Computed values

CaAgGa₃ (space group I4mm) | SCAN+rVV10 | heat of formation -0.43 eV/atom
LuCoC2 (space group P4/nmm) | mBEEF (remark: doubtful: it includes the strain energy of another functional's geometry) | heat of formation -0.30 eV/atom
Al₆N₂P₃As (space group P3m1) | PET-OMat-S (machine-learned potential) | heat of formation -0.57 eV/atom
EuMg2 (space group P6/mmm) | r²SCAN (remark: doubtful: it includes the strain energy of another functional's geometry) | heat of formation -0.07 eV/atom